Compound; Case; Theory; Remark; Isotropic component of the ⁶⁹Ga hyperfine coupling tensor [MHz]; ⁶⁹Ga principal HFCC (smallest in magnitude) [MHz]; Intermediate-magnitude ⁶⁹Ga A-tensor principal component [MHz]; Largest-magnitude principal value of the ⁶⁹Ga hyperfine tensor [MHz]
amorphous gallium zinc oxide with an atomic Ga:Zn ratio of 5:1; "Ga atom (neighbours O at 1.85, 1.89, 1.92, 1.93 and 2.14 Å; nearest metal Ga at 2.90 Å; 6.91 Å from the defect) at an O vacancy holding one H (charge 0; as H on metal; the missing O was bonded to 2 Ga and 1 Zn; nearest metals Ga at 1.6 Å, Zn at 2.1 Å, Ga at 2.8 Å, Ga at 3.1 Å and Ga at 3.2 Å)"; LAK on r2SCAN geometries; "not checked against measurements; a learned potential made the glass; the isotropic part lacks core polarization; this form is never the stable one in HSE06"; 99.0; 96.0; 96.0; 105
amorphous In-Ga oxide (In:Ga = 1:5); "Ga atom (neighbours O at 1.81, 1.88 and 2.00 Å; nearest metal Ga at 2.81 Å; 3.19 Å from the defect) with the most spin in its sphere at an O vacancy holding one H (charge 0; as H on metal; the missing O was bonded to 3 Ga; nearest metals Ga at 2.1 Å, Ga at 2.3 Å, Ga at 2.5 Å, Ga at 3.2 Å and In at 3.4 Å)"; LAK on r2SCAN geometries; "not checked against measurements; a learned potential made the glass; the isotropic part lacks core polarization; this form is never the stable one in HSE06"; 2766; 2691; 2694; 2912
amorphous Ga2O3 (a-Ga2O3); "Ga atom (neighbours O at 1.90, 2.01, 2.01, 2.05 and 2.18 Å; H at 1.73 Å; nearest metal Ga at 2.96 Å; 1.73 Å from the defect) at an O vacancy with one H 3.4 Å away (charge 0; as H on metal; the missing O was bonded to 3 Ga; the metals nearest to the vacant site are Ga at 2.2 Å, Ga at 2.4 Å, Ga at 2.6 Å, Ga at 3.1 Å and Ga at 3.3 Å)"; LAK on r2SCAN geometries; "not checked against measurements; a learned potential made the glass; the isotropic part lacks core polarization; this form is never the stable one in HSE06"; 38.0; 35.5; 35.7; 42.9
amorphous InGaZnO4 (a-InGaZnO4); "Ga atom (neighbours O at 1.83, 1.83 and 1.87 Å; nearest metal Zn at 2.91 Å; 2.07 Å from the defect) at an O vacancy holding one H (charge 0; as H on metal; the missing O was bonded to 1 Ga and 3 Zn; nearest metals Zn at 1.7 Å, Zn at 1.9 Å, Ga at 2.1 Å, Zn at 2.2 Å and In at 3.4 Å)"; HSE06 on r2SCAN geometries; "not checked against measurements; a learned potential made the glass; it may ionize in a larger cell; this method's Ga and In couplings were 30 to 70% too small in two measured radicals; the isotropic part lacks core polarization; this form is never the stable one in HSE06"; 517; 482; 485; 583
amorphous In-Ga-Zn oxide (In:Ga:Zn = 2:1:1); "Ga atom (neighbours O at 1.86, 1.87, 1.95, 1.95 and 1.97 Å; nearest metal In at 2.95 Å; 5.31 Å from the defect) at an O vacancy with one H 2.4 Å away (charge 0; as H on metal; the missing O was bonded to 1 In and 2 Ga; the metals nearest to the vacant site are In at 1.8 Å, In at 2.4 Å, Ga at 2.6 Å, Zn at 3.0 Å and Ga at 3.5 Å)"; HSE06 on r2SCAN geometries; "not checked against measurements; a learned potential made the glass; this method's Ga and In couplings were 30 to 70% too small in two measured radicals; the isotropic part lacks core polarization; this form is never the stable one in HSE06"; 25.5; 24.1; 24.4; 28.1
amorphous gallium zinc oxide with an atomic Ga:Zn ratio of 1:2; "Ga atom (neighbours O at 1.85, 1.89, 2.04 and 2.12 Å; H at 1.68 Å; nearest metal Zn at 2.92 Å; 1.68 Å from the defect) at an O vacancy holding one H (charge 0; as H on metal; the missing O was bonded to 1 Ga and 3 Zn; nearest metals Ga at 2.0 Å, Zn at 2.0 Å, Zn at 2.5 Å, Zn at 2.5 Å and Zn at 2.8 Å)"; LAK on r2SCAN geometries; "not checked against measurements; a learned potential made the glass; the isotropic part lacks core polarization; this form is never the stable one in HSE06"; 39.7; 35.8; 36.0; 47.1
a-InGaZnO (In:Ga:Zn = 1:2:1); "Ga atom (neighbours O at 1.84, 1.89 and 2.14 Å; H at 1.99 Å; nearest metal Zn at 2.73 Å; 1.87 Å from the defect) with the most spin in its sphere at an O vacancy holding one H (charge 0; as H on metal; the missing O was bonded to 2 Ga and 1 Zn; nearest metals Ga at 1.7 Å, Ga at 1.9 Å, Zn at 2.6 Å, Ga at 3.0 Å and Ga at 3.2 Å)"; r²SCAN; "not checked against measurements; a learned potential made the glass; it may ionize in a larger cell; this method's Ga and In couplings were 30 to 70% too small in two measured radicals; the isotropic part lacks core polarization; this form is never the stable one in HSE06"; 3468; 3405; 3408; 3592
amorphous gallium zinc oxide with an atomic Ga:Zn ratio of 2:1; "Ga atom (neighbours O at 1.84, 1.87, 1.89 and 1.89 Å; nearest metal Ga at 3.14 Å; 2.99 Å from the defect) at an O vacancy holding one H (charge 0; as H on metal; the missing O was bonded to 2 Ga and 1 Zn; nearest metals Ga at 1.6 Å, Zn at 1.8 Å, Ga at 3.0 Å, Zn at 3.3 Å and Ga at 3.4 Å)"; HSE06 on r2SCAN geometries; "not checked against measurements; a learned potential made the glass; this method's Ga and In couplings were 30 to 70% too small in two measured radicals; the isotropic part lacks core polarization; this form is never the stable one in HSE06"; 78.0; 74.0; 75.0; 87.0
amorphous indium gallium oxide with an atomic In:Ga ratio of 2:1; "Ga atom (neighbours O at 1.82, 1.87, 1.94 and 1.99 Å; nearest metal Ga at 2.91 Å; 2.08 Å from the defect) at an O vacancy with one H 2.7 Å away (charge 0; as H on metal; the missing O was bonded to 2 In and 2 Ga; the metals nearest to the vacant site are In at 1.9 Å, Ga at 2.1 Å, In at 2.2 Å, Ga at 2.5 Å and Ga at 3.6 Å)"; LAK on r2SCAN geometries; "not checked against measurements; a learned potential made the glass; the isotropic part lacks core polarization; this form is never the stable one in HSE06"; 600; 564; 566; 671
a-InGaZnO (In:Ga:Zn = 1:4:1); "Ga atom (neighbours O at 1.86, 1.87, 1.90, 2.00 and 2.00 Å; nearest metal Zn at 3.09 Å; 4.56 Å from the defect) at an O vacancy holding one H (charge 0; as H on metal; the missing O was bonded to 2 Ga; nearest metals Ga at 1.7 Å, Ga at 2.1 Å, Ga at 2.7 Å, Zn at 2.8 Å and Zn at 3.1 Å)"; r²SCAN; "not checked against measurements; a learned potential made the glass; it may ionize in a larger cell; this method's Ga and In couplings were 30 to 70% too small in two measured radicals; the isotropic part lacks core polarization; this form is never the stable one in HSE06"; 48.5; 47.1; 47.5; 50.8
amorphous indium gallium oxide with an atomic In:Ga ratio of 1:1; "Ga atom (neighbours O at 1.83, 1.86, 1.87 and 1.90 Å; nearest metal In at 3.12 Å; 5.82 Å from the defect) at an O vacancy holding one H (charge 0; as H on metal; the missing O was bonded to 1 In and 2 Ga; nearest metals Ga at 1.8 Å, In at 2.1 Å, Ga at 2.8 Å, In at 3.5 Å and Ga at 3.7 Å)"; r²SCAN; "not checked against measurements; a learned potential made the glass; it may ionize in a larger cell; this method's Ga and In couplings were 30 to 70% too small in two measured radicals; the isotropic part lacks core polarization; this form is never the stable one in HSE06"; 115; 113; 113; 120